First-principles data

α-cristobalite SiO<sub>2</sub>(101) surface with 4.9 single silanol groups per nm², N atom (in C9H23HfN2O; bonded to 2 C and Hf; one of 2 alike) of the adsorbed product of the step O-Hf(NEtMe)3* + iPrOH → O-Hf(NEtMe)2(OiPr)* + HNEtMe (earlier: Hf(NEtMe)4 binds at O-H and loses NEtMe as HNEtMe), surface concentration Γ = 0.61 nm⁻²; r2SCAN+rVV10 (remark: the product may have lower forms); length of the shortest nitrogen–carbon bond: 1.45 Å; distance from N to its farthest bonded C neighbor: 1.46 Å; nitrogen–hafnium bond length: 2.02 Å; height along the surface normal, measured from the adsorbate-free slab's topmost heavy atom: 2.7 Å